Simulation summary

crystal & symmetry & system & functional & remark & result \\
\hline
amorphous-phase Ga$_2$O$_3$ & - & Ga atom (bonded to 5 O at 1.90 to 2.00 Å), pristine structure from quench run 6 & r2SCAN with semicore states & such values missed their lab check; a learned potential made the glass & nuclear quadrupole coupling constant C_Q of ⁷¹Ga 23.6 MHz \\
polar tetragonal (P4mm) PbTiO$_3$(001) slab between the (001) faces of two short-circuited chromium electrodes & - & 16 cation planes thick, ending in TiO2 below and PbO above, bcc Cr strained to fit the film, abrupt single-domain model & r2SCAN+rVV10 & not checked against measurements; carriers spilled into the film in r2SCAN+rVV10, so barriers and fields reflect a pinned band edge, not the interface; sensitive to the k-mesh; such voltages were far off in lab checks, mostly with the wrong sign & built-in voltage V$_{bi}$ (top minus bottom electron barrier, D = 0) -0.23 V \\
Ta & P4$_2$/mnm & diffusion of interstitial H & RPBE on rescaled r2SCAN geometries & the same calculation in r2SCAN missed its lab check on activation energies & diffusion barrier along [001] without ZPE correction 0.45 eV; migration energy E$_m$ along [001] including r2SCAN ZPE 0.44 eV \\
α-cristobalite SiO$_2$(101) slab bearing 4.9 single silanols (≡Si-OH) per square nanometer of surface & - & band of the O-H stretch of weakly hydrogen-bonded OH bonded to Si (the higher in wavenumber of 2 such; one mode per cell) at the reacting site before the step O-HfBr3* + NH3 → O-HfBr2(NH2)* + HBr (earlier: HfBr4 binds at O-H and loses Br as HBr), lateral cell size 1.6 nm² & r2SCAN+rVV10 & such values missed their lab check in r2SCAN+rVV10 & harmonic frequency 3779 cm⁻¹; harmonic frequency with H replaced by D 2753 cm⁻¹ \\
H$_2$ on an otherwise clean Al(111) surface & - & intact molecule, surface coverage 0.91 nm^-2 & r2SCAN+rVV10 & - & shortest nonbonded distance from H of the adsorbed species to Al of the substrate surface 3.66 Å; largest change in H–H bond distance upon adsorption 0.003 Å \\
F_O in amorphous In-Zn oxide (In:Zn = 1:3) & - & averaged across sites & r2SCAN & a learned potential made the glass; not checked against measurements; a lower hop is often missed; one hop doesn't show how mobile it is & lowest F hopping barrier, q = +1 1.55 eV \\
bare Ru(0001) & - & band of the C-C stretch of CH bonded to two C and Ru (mixed with the skeletal bend at Ru bonded to two C and 9 Ru; the 4th highest in wavenumber of 5 such; one mode per cell) at the reacting site after the step RuCp2 → Ru(C5H5)* + C5H5*, 1.0 nm² cell & rev-vdW-DF2 & not checked against measurements; the product may have lower forms & infrared band strength per cell for out-of-plane polarisation 1.2 km/mol \\
amorphous phase of In-Ga-Zn-O with 1:1:2 cation stoichiometry & - & O atom (bonded to 2 In, 1 Ga and 1 Zn; 3.20 Å from the defect) at an O vacancy with one H 4.3 Å away (charge -1; as H on metal; the missing O was bonded to 2 In and 2 Zn; the metals nearest to the vacant site are In at 1.7 Å, Zn at 1.9 Å, Zn at 2.0 Å, Zn at 2.6 Å and Zn at 3.3 Å) & HSE06 on r2SCAN geometries & such values missed their lab check; a learned potential made the glass; it may ionize in a larger cell; metals trap two of the electrons, and in HSE06 such forms are almost never as stable as charge +1; includes a lasting rearrangement of the glass & ¹⁷O quadrupole coupling constant (C_Q) 2.35 MHz \\